r2SCAN meta-GGA gives Ba2SrWO6 [R-3, no. 148] an electron density of states mass of 2.1 m_e, an effective density of conduction states at 300 K of 7.6e+19 per cm³, a distance to the next conduction band of 0.78 eV, a hole mass of 4.8 m_e, a hole density of states mass of 18 m_e and an effective density of valence states at 300 K of 1.9e+21 per cm³.